Calculated properties

formula, symmetry, theory, remark, lowest zone-center optical phonon frequency (negative if imaginary) [cm^-1]
NbHf₂TiC₄, C2/m, PBEsol, -, 157.1
CrMo3C2N2, P-6m2, PBEsol, -, 141.8
W₄Ti, C2/m, EAM (force field), -, 109.6
NbTa₂Te₆, C2/m, PBEsol, -, 52.52
ordered TaAs₀.₅P₀.₅, Imm2, SevenNet-l3i5 (machine-learned potential), -, 102.9
NiAg2Cu3, C2/m, EAM (force field), -, 57.72
AgCo₃, I4/mmm, MACE-MPA-0 (machine-learned potential), -, 102.3
AlGaInP₃, P3m1, PET-OMat-S (machine-learned potential), -, 57.20
In3Al2P5, R3m, PBEsol, -, 40.40
ScZnAlO4, R3m, PBEsol, -, 108.4
Au3AgIn, P3m1, PET-MAD-S 1.6 (machine-learned potential), -, 45.35
ordered Sb₂S₁.₅Te₁.₅, C2/m, PET-OMAD-S (machine-learned potential), -, 36.34
NiRuGeSi, P2₁, PBEsol, -, 112.5
Co2SbAsSe2, P21, PET-OMat-S (machine-learned potential), -, 103.8
CoReP, Pnma, SevenNet-l3i5 (machine-learned potential), -, 67.94
ordered InP₀.₆As₀.₄, I4̄m2, PBEsol, -, 32.70
Ni₂CoFe, P4mm, MEAM (force field), -, 116.5
Ni₆Co, C2/m, MEAM (force field), -, 149.7
MoNbZr₂C₄, C2/m, MACE-MPA-0 (machine-learned potential), -, 71.31
Ti₃CN₂, C2/m, SevenNet-l3i5 (machine-learned potential), -, 170.7
ordered Ba₀.₅Ca₀.₅Ga₂P₂, P3̄m1, PET-MAD-S 1.6 (machine-learned potential), -, 56.61
ordered Ge₀.₅SiSn₀.₅C, Imm2, PET-OMat-S (machine-learned potential), -, 88.53
ordered In₀.₂₅Ga₀.₇₅Se, Cm, SevenNet-0+D3(BJ) (machine-learned potential), -, 36.09
PdAuCuSn2, P3m1, PET-OMAD-S (machine-learned potential), -, 23.55
ordered In₀.₂₅Ga₀.₂₅Al₀.₅Sb, Cm, PET-OMat-S (machine-learned potential), -, 37.06
ordered Ga₀.₈Al₀.₂N, I4̄, PET-MAD-S 1.6 (machine-learned potential), -, 197.5
NbTiHfN₃, Imm2, PET-OMat-S (machine-learned potential), -, 112.8
WVN₂, Imm2, SevenNet-0 (machine-learned potential), -, 133.2
CaAg4Bi2, R-3m, MACE-MPA-0 (machine-learned potential), -, 33.39
Ca2PtZn, Amm2, PBE, -, 84.33
Fe2CoNi, Cmcm, EAM (force field), doubtful: it relaxed to a cell whose proportions differ from the given one's by over 8%, 73.07
ordered In₀.₂Al₀.₈Sb, R3m, PET-OMat-S (machine-learned potential), -, 29.16